Simulation summary

monoclinic HfO<sub>2</sub> [P2<sub>1</sub>/c], Hf-site Y paired with O-site N, charge -1, spin 1/2, on the O site with 4 Hf at a mean 2.20 Å, about C1 symmetry, nucleus: O with 4 Hf at 2.12 to 2.30 Å, 2.6 Å from the atom with the most spin by r2SCAN on HSE06 geometries (remark: this charge is never the stable one; in a test radical the isotropic part was over 25% off the all-electron value) -> ¹⁷O hyperfine coupling (A<sub>xx</sub> + A<sub>yy</sub> + A<sub>zz</sub>)/3 -14.8 MHz, A<sub>dip</sub>(¹⁷O) (A∥ = A<sub>iso</sub> + 2A_dip) -6.02 MHz
α-Al<sub>2</sub>O<sub>3</sub> [R-3c], Al-site Zn paired with O-site F, charge -1, spin 1/2, about C1 symmetry, nucleus: O with 3 Al at 1.81 to 1.90 Å and 1 Zn at 1.93 Å, 1.93 Å from the atom with the most spin by DD-PBE0 on HSE06 geometries (remark: this charge is never the stable one) -> ¹⁷O hyperfine coupling (A<sub>xx</sub> + A<sub>yy</sub> + A<sub>zz</sub>)/3 -67.6 MHz, A<sub>dip</sub>(¹⁷O) (A∥ = A<sub>iso</sub> + 2A_dip) -6.39 MHz, ¹⁷O quadrupole coupling constant 1.91 MHz, spin density integrated over the atom's Voronoi cell 0.045 electrons
m-ZrO<sub>2</sub>, Zr-site Sc paired with Zr-site Al, charge -1, spin 1/2, about C1 symmetry, nucleus: O with 3 Zr at 2.05 to 2.19 Å, 2.77 Å from the atom with the most spin by HSE (remark: this charge is never the stable one) -> ¹⁷O hyperfine coupling (A<sub>xx</sub> + A<sub>yy</sub> + A<sub>zz</sub>)/3 -7.95 MHz, A<sub>dip</sub>(¹⁷O) (A∥ = A<sub>iso</sub> + 2A_dip) -6.00 MHz, ¹⁷O quadrupole coupling constant 1.04 MHz, asymmetry parameter η 0.87, spin density integrated over the atom's Voronoi cell 0.033 electrons, spin-up minus spin-down s occupation in the atom's PAW sphere 0.001 electrons